Computed values

formula & system & functional & remark & result \\
\hline
HCOOH* decomposition to COOH* and H* on the (321) face of molybdenum carrying 1.8 acetylacetonate groups per square nanometer & 1.67 nm² cell, acac: acetylacetonate & rev-vdW-DF2 & not checked against measurements; the layer has a lower arrangement that the search missed & Δ_rE for separately adsorbed species -0.84 eV \\
OCCHCO* → CHCO* + CO* on Rh(100) & - & r2SCAN+rVV10//rev-vdW-DF2 & not checked against measurements & Δ_rE for separately adsorbed species -0.96 eV \\
non-crystalline Si3N4 with surface concentrations [NH2] = 4.3 nm⁻² and [NH] = 4.3 nm⁻² & etch step (*N)2SiF2 + HF(g) + HF(g) → (*N)SiF3 + *NH + HF(g) (HF breaking the Si-N back bond, with a second HF as the proton's relay; once the site has reacted with 1 HF), fourfold-coordinated Si, initially 1.59/1.61 Å from its F neighbors and 1.73/1.75 Å from its N neighbors, 1.73 Å bond dissociates, 1.16 nm² simulation cell & rev-vdW-DF2//r2SCAN+rVV10 & not checked against measurements; one patch of a glass that a learned potential made; one site of one small amorphous model; the surface is metastable, as it has a lower form & energy of reaction for the most favourable site examined, with reactants and products at infinite separation -1.25 eV \\
amorphous-phase GeSe2 & reaction Ge-Se + NH3 → Ge-NH2 + H-Se of one molecule with one Ge-Se bond, at one 2.4 Å bond picked for a low product, with the attacked Ge bonded to 4 Se, and the leaving Se to 1 Se and 1 Ge at an angle of 108° to the bond & r2SCAN on r2SCAN+rVV10 geometries & the same calculation in r2SCAN+rVV10 missed its lab check on reaction energies; a learned potential made the glass & reaction energy ΔE referenced to the isolated molecule and the bare glass, negative if favorable 0.22 eV \\
amorphous silicon oxycarbide with 9% C and no H (modelled as Si42C10O64) & reaction Si-C + CH3OH → Si-OCH3 + H-C of one molecule with one Si-C bond, at one 1.95 Å bond picked as typical, with the attacked Si bonded to 2 O and 2 C, and the leaving C to 4 Si at angles of 96°, 103° and 127° to the bond & rev-vdW-DF2 on r2SCAN+rVV10 geometries & the same calculation in r2SCAN+rVV10 missed its lab check on reaction energies; the glass is a bond-switching model & reaction energy ΔE referenced to the isolated molecule and the bare glass, negative if favorable 1.01 eV \\
CHC* dissociation to C2* + H* on the Ru/Si termination of CsCl-type RuSi(110), Si-precovered at 14.4 nm⁻² & slab cell with a surface area of 0.97 nm² & r2SCAN+rVV10//rev-vdW-DF2 & not checked against measurements; an adsorbed state may be short-lived; the surface itself rearranges & Δ_rE for separately adsorbed species 0.76 eV \\
elementary reaction AlH3I(ads) + ZrI3(ads) → ZrHI3(ads) + AlH2I(ads) on the Al-terminated (110) surface of ZrAl3 (D0_23) & - & optB88-vdW//rev-vdW-DF2 & this method puts whole depositions too far uphill & Δ_rE for separately adsorbed species -0.68 eV \\
the reaction CH3OH* → CH3* + OH* on Ru(0001) precovered with 2.0 CH2CHCHCH2 per nm² & 1.02 nm² cell & r2SCAN+rVV10//rev-vdW-DF2 & not checked against measurements & Δ_rE for separately adsorbed species -1.01 eV \\
amorphous-phase MgSiO3 & reaction Si-O + HBr → Si-Br + H-O of one molecule with one Si-O bond, single typical site, bond length 1.62 Å, target Si coordination: 4 O, leaving O coordination: 1 Si and 2 Mg, angles to the bond at O: 100°, 141° & r2SCAN+rVV10 & this method missed its lab check on reaction energies; a learned potential made the glass; other bonds change too; the search is unsure in glasses with a metal; the molecule falls apart with no barrier; the attacked bond doesn't fully break; includes a lasting rearrangement of the glass & reaction energy ΔE referenced to the isolated molecule and the bare glass, negative if favorable 1.45 eV \\
the reaction CCO* → C2* + O* on Ir(100) & - & rev-vdW-DF2 & not checked against measurements & Δ_rE for separately adsorbed species 0.97 eV \\
Ta(HI)NI3* → TaNI3* + HI* on the N-terminated ε-TaN(10-11) surface & - & optB88-vdW//rev-vdW-DF2 & this method puts whole depositions too far uphill & Δ_rE for separately adsorbed species -1.04 eV \\
reaction Hf(NH2)(Cp)* → Hf(NH2)* + (Cp)* on Hf/N-terminated HfN(100) & - & r2SCAN+rVV10//rev-vdW-DF2 & this method puts whole depositions too far uphill & Δ_rE for separately adsorbed species 1.24 eV \\
amorphous SiO2 with an areal OH density of 4.1 groups/nm² & reaction O-H* + O-AlBr2* → (O)2AlBr* + HBr (later ligand exchange; following O-H* + AlBr3 → O-AlBr2* + HBr; the grafted Al is bonded to one O and one OH of the surface), in-plane supercell area 1.45 nm² & ωB97M-V//r2SCAN+rVV10 & not checked against measurements; one patch of a glass that a learned potential made & reaction energy to the separated products at the best site found 1.32 eV \\
bare (001) face of beta-phase Mo2N & etch step *NH2 + *NH → *N + NH3(g) (NH3 forming from NH2 and a neighbouring NH; once the site has reacted with 3 HBr), 1.44 nm² slab cell & RPBE//r2SCAN+rVV10 & not checked against measurements; its electronic state is in doubt; other bonds change too; r2SCAN+rVV10's magnetism here may be an artefact; the initial surface may have a lower form; the surface is metastable, as it has a lower form & energy of reaction with the products at infinite separation 0.67 eV; E_rxn to the adsorbed product state 0.20 eV \\
dissociation of adsorbed CH3N(C)CHCH(O)N(CH2)CH3 into adsorbed CH3N(C)CHCH(O)N(CH)CH3 and H on Co(0001) & - & r2SCAN+rVV10//rev-vdW-DF2 & not checked against measurements; its magnetic state may differ from rev-vdW-DF2's & Δ_rE for separately adsorbed species -0.07 eV \\
a-Si:H with 10 at.% H (H12Si108 model) & reaction Si-H + H2S → Si-SH + H2 of one molecule with one Si-H bond, one 1.5 Å Si–H bond picked for a low transition state, attacked Si bonded to 1 H and 3 Si, leaving H bonded to 1 Si & PBE0-D3(BJ) on r2SCAN+rVV10 geometries & the same calculation in r2SCAN+rVV10 missed its lab check on reaction energies; a learned potential made the glass; some cells of the glass have a lower form & overall reaction energy from the separated molecule and glass to the reacted glass and gaseous by-product (negative if exothermic) -0.36 eV \\
CCHCHCCHC* → CHCHCCHC* + C* on the Mo/Si-terminated (110) facet of tetragonal MoSi2 & - & optB88-vdW//rev-vdW-DF2 & not checked against measurements & Δ_rE for separately adsorbed species 0.49 eV \\
CO2* → CO* + O* on Si-terminated tetragonal WSi2(112) with 12.9 O/nm² preadsorbed & slab cell with a surface area of 1.24 nm² & r2SCAN+rVV10//rev-vdW-DF2 & not checked against measurements; the surface itself rearranges; the layer rearranges into a higher form than its reference, and a lower one may exist; may include a further rebuilding of the surface & Δ_rE for separately adsorbed species -0.58 eV \\
the reaction SiBrI* → SiI* + Br* on Si-terminated ZrSi2(021) (axes c < a < b) & - & RPBE//rev-vdW-DF2 & not checked against measurements & Δ_rE for separately adsorbed species -0.94 eV \\
reaction Ni(acac)* → Ni(CH3C(O)CHC(CH2)O)* + H* on Al-terminated Ni2Al3(10-11) & acac: acetylacetonate & optB88-vdW//rev-vdW-DF2 & this method puts whole depositions too far uphill & Δ_rE for separately adsorbed species -0.08 eV \\
amorphous-phase CaMgSi2O6 & reaction Si-O + HF → Si-F + H-O of one molecule with one Si-O bond, at one 1.6 Å bond of the attacked SiO4 unit, selected for low transition-state energy, the leaving O bound to 1 Si and 2 Ca at 94° and 134° from the bond & r2SCAN+rVV10 & this method missed its lab check on reaction energies; a learned potential made the glass; other bonds change too; the search is unsure in glasses with a metal; the attacked bond doesn't fully break & reaction energy ΔE referenced to the isolated molecule and the bare glass, negative if favorable -0.55 eV \\
hydroxylated α-Al2O3(0001) with 15.3 bridging OH per nm² & reaction O-H* + Al2Cl6 → O-Al2Cl5* + HCl (first ligand exchange), A_cell = 1.37 nm² & r2SCAN+rVV10 & not checked against measurements & energy of reaction ΔE_r at the most favourable site studied (reactants and products both separated) -2.67 eV \\
the reaction SiN(CH2CH(CH3)(O))(CH3)2* → dmap* + Si* on Ni(111) & dmap: 1-dimethylamino-2-propoxide & RPBE//rev-vdW-DF2 & not checked against measurements & Δ_rE for separately adsorbed species -0.11 eV \\
otherwise pristine GaAs(001)-(2×4)β2 & reaction H2(g) + CH3* → H* + CH4(g) (exchange with a surface group; the molecule's H atom bonds to the surface group's C atom, and the rest of the molecule stays on the surface) at a surface Ga atom at the trench's edge, H adsorbed on a neighbouring As atom, 2.55 nm² slab cell & ωB97M-V//r2SCAN+rVV10 & not checked against measurements & reaction energy from separated reactants to separated products 0.23 eV; energy of reaction from isolated reactants to isolated products, at the best site identified -0.28 eV; ΔE_rxn from the separated reactants to the adsorbed products, prior to desorption -0.05 eV \\